According to LAK on r²SCAN+rVV10 geometries, V-substituted 2H-MoSe2 (P63/mmc, 4.17% of Mo replaced, N_V = 6.7×10²⁰ cm⁻³) (non-SOC calculation, bulk layered phase, ordered array of charge-neutral dopants, undoped lattice constants from r2SCAN+rVV10) (remark: not checked against measurements) has a conduction valley energy at k = K + 0.25(H − K) relative to the CBM in the undoped host of 0.172 eV, a change on doping of the conduction-band valley energy at 0.25 from K to H relative to EC of -0.021 eV, an energy of the K valence-band valley below the valence-band maximum in the undoped host of 0.315 eV and a change upon doping in how far the K valence valley lies below the VBM of -0.061 eV. At the r²SCAN+rVV10//rev-vdW-DF2 level, CH3C(CH3)NH on Al-terminated Ni2Al3(10-11) (remark: the same calculation in rev-vdW-DF2 missed its lab check) shows an E_ads (negative if bound) of -2.40 eV and a formation energy relative to CH4(g), NH3(g) and H2(g) of 1.12 eV.